Calculated properties

Crystal, System, Functional, Remark, Result
"MgZnO2, Pmc2₁ phase, with 6.25% of Mg replaced by Nb (1.3 × 10^21 cm^-3)", "neutral dopants arranged periodically in an ordered alloy, fixed undoped r2SCAN cell, without spin-orbit interaction", DFT (r2SCAN), not checked against measurements, "minority-channel Nb d-level centroid in the conduction band, E − E_VBM 5.68 eV; onset of the minority-spin Nb d-derived conduction-band states above the VBM 5.23 eV; top of the minority-spin-channel Nb d band inside the conduction band, referenced to the VBM 6.80 eV; occupancy f of the Nb-d level in the CB (minority spin) 0.0 %; Nb weight of the minority-spin Nb d level in the CB 57 %"
orthorhombic-phase (100) Hf0.5Zr0.5O2 on top of a-SiO2, added F atom (bonded to 1 Zr at 2.07 Å and 1 Hf at 2.17 Å with an angle of 123°; 0.7 Å into the orthorhombic Hf0.5Zr0.5O2 from the interface) at an O vacancy with added F (charge +1; 0.7 Å into the orthorhombic Hf0.5Zr0.5O2 from the interface) in a stack, HSE06 ΔSCF, atoms' shifts narrowly missed their lab check; one small model of the interface; the alloy is an ordered stand-in, "core-level F 1s binding energy (from the valence band maximum of orthorhombic Hf0.5Zr0.5O2, calibrated to one measured line) 682.70 eV"
"AlI3* → AlI2* + I* on Br-precovered, Al-terminated Al3Ta(110) (7.2 Br/nm²)", supercell area of 1.4 nm², rev-vdW-DF2, this method missed its lab check on clean surfaces' barriers; the layer has a lower arrangement that the search missed; the surface itself rearranges; counts from the reactant's rearranged layer; may include a further rebuilding of the surface; any barrier to entering the layer is left out, ETS relative to the gas-phase reactant -0.44 eV
amorphous indium gallium zinc oxide with an atomic ratio of In:Ga:Zn = 1:3:2, "Zn atom (bonded to 4 O; 2.14 Å from the defect) at an O vacancy (charge +2; the missing O was bonded to 1 In, 1 Ga and 2 Zn; nearest metals Ga at 2.0 Å, Zn at 2.1 Å, Zn at 2.5 Å, In at 2.7 Å and Ga at 3.5 Å)", DFT (r2SCAN), such values missed their lab check; a learned potential made the glass; includes a lasting rearrangement of the glass, C_Q(⁶⁷Zn) 29.7 MHz; quadrupolar asymmetry 0.27
tetragonal SrTiO3, "Al–vacancy defect pair (Al_Ti–V_O), charge +1, on the O site with 2 Ti at 1.96 Å and 4 Sr at 2.76 Å, atom: O with 1 Al at 1.78 Å, 1 Ti at 1.93 Å and 4 Sr at 2.75 to 2.80 Å, 1.8 Å from the defect", DFT (r2SCAN), -, net Bader charge on O in the ground state -1.47 e; shift in the QTAIM atomic charge of O from its value in the defect-free crystal -0.16 e
In_6/m-HfO2(-111) with 2.3 terminal OH/nm² and 2.3 bridging OH/nm², "adsorption only, no surface reaction", DFT (PBEsol), the same calculation in r2SCAN+rVV10 missed its lab check; the flat form isn't level, energy change on going from the flat-lying to the heaped or upright form -0.45 eV
amorphous InGaZnO4 surface carrying 6.9 × 10¹⁴ OH/cm², "band of the bend of OH bonded to Ga (mixed with the bend of OH bonded to two Zn; one mode per cell) at the reacting site before the step O-SiH3* + H2O → O-SiH2(OH)* + H2 (earlier: SiH3(NiPr2) binds at O-H and loses NiPr2 as HNiPr2), 1.2 nm² surface cell", r2SCAN+rVV10, "one small patch, and a learned potential made the glass", contribution of the assigned motion to the band 60 %
the reaction Ni(EtCp)2* → Ni(EtCp)* + (EtCp)* on Al/Ni-terminated NiAl(110) precovered with 4.9 C2H5 per nm², 1.64 nm² cell, rev-vdW-DF2, "this method missed its lab check on clean surfaces' barriers; only an estimate, as no saddle converged; the clean surface's value is doubtful", "ETS(covered) − ETS(clean), both relative to the gas phase 1.20 eV"
interfacial Nb at coincident Cu(111)/Ru(0001), "preferred site, one solute per 0.72 nm², interface cell of 13:12 surface cells, relative rotation 16.1°, strain applied to Ru -2.7% and -2.7%", DFT (r2SCAN), "an idealized interface, with no sites tried inside the Ru", minimum Nb-Ru distance from the solute 2.33 Å; minimum Nb-Cu distance from the solute 2.60 Å; Bader charge on the Nb solute atom 1.20 e; Nb solute Voronoi volume 13.6 Å3
3C-SiC, "interstitial Si (Si_i), 3C polytype, charge +2, spin 1, about C3v symmetry, nucleus: Si with 4 C at 1.82 to 2.01 Å and 1 Si at 2.38 Å, 2.38 Å from the atom with the most spin, mean of 3 alike", hybrid DFT (HSE06), the ground state is unsure; the cell is far too small for this state; the isotropic part lacks core polarization, weakest principal silicon-29 hyperfine coupling -1.31 MHz; middle principal silicon-29 HFC value by magnitude -1.94 MHz; largest-magnitude principal value of the ²⁹Si hyperfine tensor -3.64 MHz
interstitial Ir in amorphous CaMgSi2O6, EF at midgap, DFT (r2SCAN), not checked against measurements; a learned potential made the glass, q of the most stable charge state 0.00 e
Mo((CH3)3CN)2Cl2* -> Mo((CH3)3CN)2Cl* + Cl* on Mo(110) with 11.4×10¹⁴ O cm⁻² preadsorbed, supercell area of 1.75 nm², optB88-vdW//rev-vdW-DF2, "the same calculation in rev-vdW-DF2 missed its lab check on clean surfaces' barriers; the layer has a lower arrangement that the search missed; the barrier may be too high, as the path starts above the reactants' lowest state; the layer rearranges into a higher form than its reference, and a lower one may exist; the clean surface's value is doubtful", "ETS(covered) − ETS(clean), both relative to the gas phase 4.01 eV"